Task: estimate the DFT (PBEsol) result for Mn5Ru (P-62m).
Answer: volume 10.9 Å³ per atom

Experimentally, YCo (amorphous) has a saturation moment per atom of 0.3 μB (film, 4.2 K).
Q: What does r2SCAN meta-GGA give for YCo (P6_3/mmc, #194) (with the lattice vectors of YRu)?
A: The magnetic moment is 0.29 μB per atom.

Task: estimate the mBEEF result for GaS (R-3m, #166) (pressurized to 2 GPa).
Answer: hole mass (harmonic mean over directions) 0.443 m_e

Q: What does AM05 give for ordered Al0.5Ga0.5N (P3m1, #156)?
A: The volume is 11.0 Å³ per atom.

Task: estimate the HSE06 hybrid DFT result for HgPbZn2S3Se (Cm) (on the lattice of CdHgZn2S3Se).
Answer: calculated smallest direct gap 2.224 eV and hole mass (harmonic mean over directions) 0.786 m_e

Task: estimate the r2SCAN meta-GGA result for CdAs2 (I4_122, #98) (biaxially strained by +0.8% in the (100) plane).
Answer: volume 25.6 Å³ per atom

Task: estimate the r2SCAN meta-GGA result for TaWSi3C5 (P3m1, #156).
Answer: volume 11.6 Å³ per atom

Q: What does DFT (PBEsol) give for VCrPt6 (P4/mmm)?
A: The lattice constant a is 3.864 Å, the lattice constant c is 7.734 Å, the density is 18.31 g/cm³ and the mean distance to the nearest neighbour is 2.719 Å.

Task: estimate the PBEsol+SOC result for TaFe (Pm-3m) (spins up-up-down-down).
Answer: density of states within about 0.4 eV of the Fermi level 1.036 states/eV per atom, largest spin moment on one atom 1.025 μB and largest orbital moment on one atom, in size 0.050 μB

Q: What does HSE06 hybrid DFT give for Cs2U2O7 (C2/m, #12) (biaxially strained by +2.25% in the (001) plane)?
A: The calculated smallest direct gap is 3.546 eV.

Q: What does DFT (PBEsol) give for NaAgI6 (P-1) (+1.5% biaxial strain in the (001) plane)?
A: The electron effective mass is 0.81 electron masses.

Task: estimate the DFT (PBEsol) result for KInS2 (Pccn) (on the lattice of AgInS2) (remark: doubtful: a control may not isolate what it is meant to, or may not be quite as described).
Answer: median energy of the optical transitions 5.458 eV

Task: estimate the PET-MAD-S 1.6 (machine-learned potential) result for Pt6Ga8Si (R-3) (remark: without LO-TO splitting).
Answer: highest zone-center phonon 309 cm⁻¹

Task: estimate the MACE-MPA-0 (machine-learned potential) result for MnFeGe2 (P4/mmm, #123) (biaxially strained by -0.75% in the (100) plane).
Answer: energy relative to the unstrained cell 0.674 meV/atom and mean in-plane stress, positive in tension -1.221 GPa

Q: What does r2SCAN meta-GGA give for Ti5C2N3 (Immm, #71)?
A: The density of states within about 0.2 eV of the Fermi level is 0.347 states/eV per atom.

Task: estimate the r2SCAN meta-GGA result for TiV3C2N2 (P-6m2) (remark: doubtful).
Answer: formation energy -0.88 eV per atom